Computed values

near-interfacial V_O defect containing 2 added H atoms, a-Hf₀.₅Zr₀.₅O₂ on a-SiO₂, 1.2 Å into the amorphous Hf0.5Zr0.5O2 from interface 1 | HISS (remark: one site in one model; a nearby site is lower; a lower state of another sort isn't counted; a lower structure may be missing; not checked against measurements) | binding energy (positive if bound) relative to 2 free H atoms (charge +2 before and after) 5.03 eV
pristine TiN (100) facet, N atom (in H3N2; bonded to 2 H and N, and to Ti of the surface) of the adsorbed product of the step N2H4 → NHNH2* + H* (N2H4 dissociates at a bond to H), coverage 0.86 per nm² | r²SCAN+rVV10 (remark: the program warned about the relaxation's electronic state; the product may have lower forms) | bond length N-H 1.02 Å | bond length N-N 1.45 Å | bond length N-Ti (to the surface) 2.32 Å | height above the adsorbate-free surface's top heavy atom 2.1 Å
β-Ga₂O₃ in C2/m, no. 12, complex of aluminum replacing gallium and lithium replacing gallium, charge 0, spin 1, on the Ga site with 4 O at a mean 1.84 Å and the Ga site with 6 O at a mean 2.00 Å, about C1 symmetry, nucleus: Ga with 4 O at 1.81 to 1.89 Å, 1.89 Å from the atom with the most spin | r²SCAN on HSE06 geometries | quadrupole coupling eQVzz/h of ⁶⁹Ga -22.4 MHz | net spin on the atom (in its Voronoi cell) -0.007 electrons
SiC in P6₃mc, no. 186, Cu_Si at the Si core of the basal-plane 90° Shockley partial dislocation, 4H polytype, Burgers vector 1/3⟨1-100⟩, line along ⟨11-20⟩, glide plane (0001), core structure: glide set, with the single-period reconstruction, one defect per 12.3 Å of line | DFT-r2SCAN (remark: not checked against measurements) | transition level above the bulk valence band (+1/0, at the core) 0.86 eV | transition level above the bulk valence band (0/-1, at the core) 1.10 eV | transition level above the bulk valence band (+1/0, in the bulk) 0.02 eV | transition level above the bulk valence band (0/-1, in the bulk) 0.97 eV | transition level above the bulk valence band (-1/-2, in the bulk) 1.63 eV | transition level above the bulk valence band (-2/-3, in the bulk) 2.35 eV